{"compound": "Sr2FeHfO6", "space_group": "Fm-3m", "method": "r2SCAN+U", "electronic density of states N(EF) with SO coupling [per eV per atom]": 0.13}
{"compound": "Ca2Zn15Al2", "space_group": "R-3m, #166", "method": "r2SCAN", "absorption cross section per unit volume of a small sphere in water from 400 to 700 nm [μm²/μm³]": 7.6, "absorption cross section per unit volume of a small sphere in water from 700 to 1350 nm [μm²/μm³]": 3.3}